Ir-Ru-Zn-Ga compound IrRuZnGa (F-43m) by SCAN+rVV10 => E_form -0.24 eV atom⁻¹
Sn3PtS6Se2 (P3m1) by r²SCAN+D3(BJ) => E_form -0.52 eV atom⁻¹
Nb-Pt compound NbPt2 (Immm) by HSE => E_form -0.86 eV atom⁻¹
Sc3Zn4Si2 (P-62m) by HSE => E_form -0.60 eV atom⁻¹
Au2Ga2S3Se (R3m) by MACE-MPA-0 (machine-learned potential) (remark: doubtful: it includes the strain energy of another functional's geometry) => E_form -0.14 eV atom⁻¹
TiMo2Si3C6 (P3m1) by PET-OMat-S (machine-learned potential) => E_form 0.12 eV atom⁻¹
potassium lithium tin bromide (KLiSn4Br10) (I422) by GGA-PBEsol => E_form -1.10 eV atom⁻¹
SrLi2SiTe4 (I222) by HSE => E_form -0.98 eV atom⁻¹
tin vanadium rhenium sulfide (Sn2VReS8) (Imm2) by r²SCAN+D3(BJ) => E_form -0.50 eV atom⁻¹
CsAlSe2 (C2/c) by SOGGA => E_form -1.11 eV atom⁻¹
MgAu8 (I4/mmm) by GGA-PBEsol => E_form -0.19 eV atom⁻¹
Eu-Cu-Sn compound EuCu4Sn2 (I4/mcm) by GGA-PBEsol => E_form -0.28 eV atom⁻¹